Computed values

Calculations on aniline adsorbed on F-terminated amorphous SiO₂ (4.1 F nm⁻²) (slab cell with a surface area of 1.45 nm²) with transition-state theory on optB88-vdW//r²SCAN+rVV10 (remark: not checked against measurements; one patch of a glass that a learned potential made; the slab has a lower form) yield a kB T² d ln k_des/dT for molecular desorption at 250 °C of 0.77 eV, a lg(k_des/s⁻¹), molecular desorption, T = 150 °C of 7.8, a lg(k_des/s⁻¹), molecular desorption, T = 250 °C of 9.6, a lg(k_des/s⁻¹), molecular desorption, T = 350 °C of 10.8 and a lg(k_des/s⁻¹), molecular desorption, T = 450 °C of 11.6.